Calculated properties

| compound | symmetry | functional | calculated band gap [eV] |
|---|---|---|---|
| CdB | R-3m | WC | 0.0 |
| MgZnGe2As4 | I-4 | GLLB-SC | 0.8 |